Computed values

ωB97M-V/SMD//B3LYP-D4 with no outer waters run on [Co(C9H6NO)(H2O)4]⁺ in aqueous solution, octahedral, quartet, ligand bound by 1 phenolic O and 1 ring N; ligand, in any protonation state: 8-hydroxyquinolinate finished: Wiberg bond order between Co and the ligand's phenolic O = 0.23, ligand ring N–Co Wiberg bond order = 0.21, Co–O(H2O) WBI = 0.14